compound  symmetry  theory  result
SnAg2BaTe3S  P1, #1  r²SCAN+rVV10  per-atom electron population of the occupied Sn(5p) states 2.2; per-atom electron population of the occupied Te(5s) states 1.8; centre of gravity of the occupied Te 5s states with respect to the top of the valence band -11.36 eV; per-atom electron population of the occupied Te(5p) states 4.7; centre of gravity of the occupied Te 5p states with respect to the top of the valence band -2.74 eV; per-atom electron population of the occupied S(3p) states 4.9
RbAg2AsS4  I222  r²SCAN+rVV10  formation energy -0.46 eV/atom
Ga2CaSiN4  I-42m, #121  DFT-r2SCAN  elastic stiffness C11 325 GPa; elastic stiffness C12 114 GPa; elastic stiffness C13 145 GPa; elastic stiffness C33 143 GPa; elastic stiffness C44 133 GPa; elastic stiffness C66 82.3 GPa
rock-salt indium monoselenide  -  DFT-r2SCAN  unscreened Drude plasma energy 6.53 eV; ħω of the lowest plasmon 1.91 eV; threshold photon energy ħω_ib for interband absorption 2.31 eV; transparency bandwidth above the plasmon resonance 0.41 eV; αs (opaque sample) 37 %; visible transmittance T_vis at a film thickness of 10 nm 82 %